Simulation summary

When orthorhombic Cd3LaMg2 (Amm2) is calculated with SCAN, the electronic density of states near the Fermi level (within about 0.4 eV) is 0.547 states/eV per atom.

When zinc on the copper site (6-fold site) in trigonal CdCuGd (P31m) (1 of 9 replaced) is calculated with r²SCAN, the electronic density of states near the Fermi level (within about 0.4 eV) is 0.644 states/eV per atom, the spin polarization ratio near the Fermi energy is 7.11 % and the largest on-site spin moment is 7.285 μB.

We ran PBEsol on hexagonal Rh6NbZr (P63/mmc) and found that its electronic density of states near the Fermi level (within about 0.4 eV) is 0.819 states/eV per atom.

When Ag14GaSn (Amm2) is calculated with SOGGA, the electronic density of states near the Fermi level (within about 0.4 eV) is 0.287 states/eV per atom.

We ran PBEsol on a neutral Ir vacancy in TiIrO4 (Pmn21) (48-atom cell) (remark: doubtful: the average over energy may be far from the value at the Fermi level itself, and can even change the other way) and found that its electronic density of states near the Fermi level (within about 0.4 eV) is 0.343 states/eV per atom.

When a neutral carbon vacancy (site 1 of 3) in monoclinic V6C5 (C2/m) (supercell of 33 atoms) is calculated with r²SCAN, the electronic density of states near the Fermi level (within about 0.4 eV) is 0.490 states/eV per atom.

When bismuth on the selenium site (next to 2 Ti and 1 Zr) in monoclinic TiZrSe4 (P2/m) (1 of 16 replaced) is calculated with HISS, the electronic density of states near the Fermi level (within about 0.4 eV) is 0.200 states/eV per atom.

When a neutral V vacancy in V3FeGaSe8 (R3m) (26-atom cell) is calculated with r²SCAN (remark: doubtful: the cells may differ in a second way, such as a distortion that only some of them made, so their differences needn't come from the stated change), the electronic density of states near the Fermi level (within about 0.4 eV) is 0.337 states/eV per atom, the spin polarization ratio near the Fermi energy is 36.96 %, the cell spin magnetic moment is 11 μB and the largest on-site spin moment is 2.772 μB.